Calculated properties

When gaseous AlCl2(NC4H8) (name: dichloro(pyrrolidino)aluminium) is calculated with ωB97M-V without VV10//ωB97X-D3(BJ) (remark: not checked against measurements), the mean static electronic polarisability is 15.6 Å³.
We ran DFT-r2SCAN on an O vacancy holding one H (charge 0; as H on metal; the missing O was bonded to 3 In and 1 Ga; nearest metals In at 1.9 Å, Zn at 2.1 Å, In at 2.3 Å, Ga at 3.0 Å and Ga at 3.5 Å) in low-density amorphous structure of InGaZnO4 at 5.53 grams per cubic centimetre (remark: not checked against measurements; a learned potential made the glass; this form is never the stable one in HSE06) and found that its RMS field spread σB of the whole In, Ga and H EPR hyperfine pattern about its center of gravity is 396.4 mT, its residual In, Ga and H hyperfine-induced ESR width without the dominant nucleus (SD of the full spectrum about its centre) is 63.0 mT and its unpaired-spin participation ratio relative to the cell size (about 170 atoms) is 0.051.
When PhSH adsorbed on hydroxylated α-Al2O3(0001), with 15.3 bridging OH per nm² (molecularly adsorbed at 0.73 per nm²) is calculated with r2SCAN+rVV10, the net atoms-in-molecules (Bader) charge on the adsorbate is 0.03 e and the adsorption-induced vacuum level shift is 0.28 eV.
We ran harmonic transition-state theory on r2SCAN+rVV10//rev-vdW-DF2 on the process *cyclo-C5H5 → *CHCHCHCHCH on the Co(0001) facet (remark: the same calculation in rev-vdW-DF2 missed its lab check on barriers) and found that its log10 k_fwd (s⁻¹) at 200 °C is 3.3, its log10 k_fwd (s⁻¹) at 300 °C is 4.9, its log10 k_fwd (s⁻¹) at 400 °C is 6.0 and its log10 of the reverse rate coefficient in s⁻¹ at 300 °C is 6.0.
When the reaction P-O + HF → P-F + H-O of one molecule with one P-O bond in P-doped amorphous SiO2 (PSG) with eight Si atoms for every P atom (simulation cell Si32P4O74) (site-averaged over 3 representative bonds) is calculated with rev-vdW-DF2 on r2SCAN+rVV10 geometries (remark: the same calculation in r2SCAN+rVV10 missed its lab check on reaction energies; the glass is a bond-switching model), the energy change on reaction, starting from the free gas and the gas-free glass (negative when favoured) is -0.04 eV.
We ran harmonic transition-state theory on r2SCAN+rVV10//rev-vdW-DF2 on the reaction MoF6* → MoF5* + F* on Si-terminated tetragonal MoSi2(112) (remark: the same calculation in rev-vdW-DF2 missed its lab check on barriers; the saddle is mainly another motion than the bond's breaking) and found that its log10 k_fwd (s⁻¹) at 200 °C is 8.1, its log10 k_fwd (s⁻¹) at 300 °C is 8.9, its log10 k_fwd (s⁻¹) at 400 °C is 9.5, its log10 of the reverse rate constant in s⁻¹ at 300 °C, per site at unit coverages is -2.7 and its log10 γ at 300 °C, γ = reaction probability per gas-surface collision is 0.0.
We ran r2SCAN+rVV10 on wurtzite AlN:Y with 25% cation substitution and Y columns running along the c axis (Al36Y12N48 supercell, zero stress) and found that its crystal volume per cation-sublattice site is 23.84 Å³, its ratio of the c to the a lattice parameter is 1.556 and its ⟨u⟩ is 0.3903.
We ran DFT-r2SCAN on an O atom (bonded to 1 In, 1 Ga and 2 Zn; 3.93 Å from the defect) at interstitial H (charge +1; as a hydroxyl; nearest metals Zn at 2.4 Å, Ga at 2.5 Å, Zn at 2.7 Å, Zn at 2.7 Å and Zn at 2.7 Å) in a-InGaZnO (In:Ga:Zn = 1:1:4) (remark: such values missed their lab check; a learned potential made the glass; includes a lasting rearrangement of the glass) and found that its nuclear quadrupole coupling constant C_Q of ¹⁷O is 3.56 MHz and its ηQ is 0.64.
When the dissociation of adsorbed CH3F into adsorbed CH3 and F on the Co/Si-terminated CoSi(100) surface is calculated with rev-vdW-DF2, the C-F separation at the saddle point for the dissociating bond is 1.63 Å, the ν_imag of the transition state (magnitude, slab frozen) is 414 1/cm, the q_ads(TS), net Bader charge is -0.33 e and the zero-point energy correction to the forward activation energy is -0.12 eV.
When polar orthorhombic ZrO2 (space group 29) with a cation-site Si fraction of 6.25% ((111) film, in-plane biaxial strain -2%, a single quasi-random Zr30Si2O64 configuration, best (lowest) unconstrained path found for reversing P in 32 f.u.) is calculated with HSE06 on r2SCAN+rVV10 geometries (remark: not checked against measurements; the polar phase is strongly distorted; may be too low), the energy barrier for polarization reversal is 73.9 meV per formula unit.
We ran transition-state theory on ωB97M-V//r2SCAN+rVV10 on the reaction O-H* + HfCpCl3 → O-Hf(C5H5)Cl2* + HCl (HfCpCl3 = trichloro(cyclopentadienyl)hafnium) on methylated amorphous SiO2 (a model of SiOCH), with 2.8 Si-CH3 and 1.4 OH per nm² (1.45 nm² cell, gas at 10 Pa) (remark: not checked against measurements; one patch of a glass that a learned potential made; the slab may have a lower form) and found that its kB T² d ln k_des/dT for the gaseous product at 250 °C is 0.25 eV and its log10 k_des (k_des in s⁻¹) for the gaseous product at 250 °C is 12.4.
When Ti_i in diamond cubic Si in Fd-3m (charge state +1, 3 unpaired electrons, free-carrier scattering neglected, defect concentration 1 × 10²⁰ cm⁻³) is calculated with HSE06 (partly with r2SCAN force constants) + T-matrix and Boltzmann transport (remark: the same calculation in r2SCAN missed its lab check on dopants that give free carriers; leaves out scattering by the defect's spin or reorientation), the drop in κ_lat at room temperature is 41 % and the thermal resistivity increment ΔW (300 K) is 4.0 m K/kW.
When B on Ga's site next to interstitial N in wurtzite GaN in P63mc (charge +1, spin 1, about Cs symmetry, nucleus: Ga with 4 N at 1.89 to 2.12 Å, 2.12 Å from the atom with the most spin) is calculated with PBEsol on HSE06 geometries (remark: the isotropic part lacks core polarization), the Fermi contact term for ⁶⁹Ga is 14.7 MHz and the anisotropic part (A∥ − a_iso)/2 of the ⁶⁹Ga hyperfine interaction is 4.19 MHz.
When an isolated neutral Mn–In atom pair (energies in the center-of-mass system, collision at zero impact parameter, lowest state found) is calculated with scalar-relativistic CCSD(T) (remark: not checked against measurements), the minimum approach distance at an energy of 1 eV is 2.217 Å, the minimum approach distance at an energy of 3 eV is 1.990 Å, the minimum approach distance at an energy of 10 eV is 1.679 Å, the minimum approach distance at an energy of 100 eV is 1.105 Å, the minimum approach distance at an energy of 300 eV is 0.841 Å and the minimum approach distance at an energy of 1000 eV is 0.610 Å.
We ran PBEsol (partly with r2SCAN force constants) + T-matrix and Boltzmann transport on Be on Ge's site in diamond-cubic Ge in Fd-3m (charge -2, no free-carrier scattering, 1e20 defects/cm³) (remark: the same calculation in r2SCAN missed its lab check on dopants that give free carriers; from a small supercell, whose images affect the defect strongly; the host's gap nearly or wholly closes in this functional) and found that its lattice thermal conductivity at room temperature with a boundary scattering length of 20 nm is 6.27 W/(m·K), its lattice thermal conductivity at room temperature with a boundary scattering length of 100 nm is 12.5 W/(m·K) and its lattice thermal conductivity at room temperature with a boundary scattering length of 1000 nm is 22.6 W/(m·K).
We ran a mean-field microkinetic model on r2SCAN+rVV10//rev-vdW-DF2 (worse than guessing on published processes) on thermal ALD of Ni2Si on Ni-terminated δ-Ni2Si(100) (axes b < a < c) from Ni(iPr-amd)2, then SiHCl3, then H2 (doses: 10 Pa for 2 s then 100 Pa for 10 s then 100 Pa for 10 s, with 5 s purges, iPr-amd: N,N'-diisopropylacetamidinate) (remark: this model missed its lab check; growth from the precursor alone may be false; the model has no sink for the precursor's carbon, so any that stays limits growth; unlimited, CVD-like growth from an endless supply of gas, off the film's composition, with solid C favoured; the precursor alone deposits more if its residues can form a compound) and found that its net number of Ni atoms deposited per unit area per cycle at 300 °C is 1.5 atoms/nm², its net number of Si atoms deposited per unit area per cycle at 300 °C is 1.3 atoms/nm², its net number of Ni atoms deposited per unit area per cycle at 400 °C is 18 atoms/nm² and its net number of Si atoms deposited per unit area per cycle at 400 °C is 15 atoms/nm².
When the etch step (*N)2(*NH)SiCl + HCl(g) → (*N)2SiCl2···*NH2 (HCl adding across the Si-N back bond (to *NH)) on β-Si3N4(0001) with a mixed termination of 6.0 NH and 6.0 Cl per nm² (in-plane cell area of 1.50 nm²) is calculated with r2SCAN+rVV10 (remark: this method missed its lab check on barriers), the reaction barrier measured from the adsorbed initial state is 2.00 eV, the ETS (relative to separated reactants) is 1.83 eV, the activation energy of the reverse reaction is 0.07 eV and the effective barrier (largest energy rise from an earlier to a later state along the pathway) is 2.00 eV.
When one Ru atom on defect-free freestanding single-layer 1T-SnS2 (at the saddle point for penetration through the sheet) is calculated with r2SCAN+rVV10, the out-of-plane distance from the center plane of the sheet is 0.98 Å, the atoms-in-molecules (AIM) charge on Ru is 0.01 e, the local magnetic moment on the Ru atom from Hirshfeld partitioning is 0.90 μB, the net spin magnetization is 2 μB, the nearest-neighbor Ru–S distance is 2.08 Å and the nearest-neighbor Ru–Sn distance is 2.52 Å.
We ran RPBE//rev-vdW-DF2 on adsorbed CH3OH on Ru(10-11) (remark: the same calculation in rev-vdW-DF2 missed its lab check) and found that its adsorption energy, with more negative values meaning stronger binding is -0.23 eV and its reaction energy to form it from the gases CH4, H2O and H2 is 1.06 eV.
When an adatom of C on free-standing monolayer 2H-WSe2 is calculated with dielectric-dependent range-separated hybrid r2SCAN (remark: the same atoms are lower as another defect; such values missed their lab check), the trap level Et − Ev (0/-1) is 2.31 eV, the trap depth Ec − Et (0/-1) is 0.26 eV and the charge-state transition energy E(0/-1) on the absolute vacuum scale is -3.45 eV.
When the WSSe/WSSe bilayer (AbA BcB, bottom layer Se-W-S, top layer S-W-Se, both read upward) (anions in capital letters, lowest plane first, electric field D/ε0 applied along the stacking axis, positive bottom to top, atoms not allowed to move) is calculated with r2SCAN+rVV10 (remark: not checked against measurements), the calculated band gap under an applied electric field of 2 V/nm is 1.126 eV.
When a Ga atom (with a share of the trapped electrons; neighbours O at 1.83, 1.89 and 1.90 Å; nearest metal Zn at 2.60 Å; 1.55 Å from the defect) at an O vacancy (charge 0; the missing O was bonded to 1 Ga and 2 Zn; nearest metals Ga at 1.6 Å, Zn at 1.6 Å, Zn at 1.7 Å, Zn at 3.2 Å and Ga at 3.3 Å) in amorphous Ga-Zn-O with Ga:Zn = 1:5 is calculated with HSE06 ΔSCF on r2SCAN geometries (remark: not checked against measurements; a learned potential made the glass), the ΔEB(Ga 2p) with respect to the pristine-film Ga average is -0.21 eV.
When the gas-phase dissociative ionization e⁻ + Ti(SiMe3)Cl3 → TiCl3 + SiMe3⁺ + 2 e⁻ is calculated with r2SCAN-D4//ωB97X-D3(BJ) (remark: not checked against measurements), the thermodynamic threshold (T = 0 K) is 8.18 eV.
When adsorbed CH on the (111) surface of molybdenum (A = 1.2 nm²) is calculated with optB88-vdW//rev-vdW-DF2 (remark: the surface itself rearranges), the average formation energy per adsorbate at a coverage of 13.3 nm⁻², relative to gas-phase CH4 and H2 is 1.23 eV.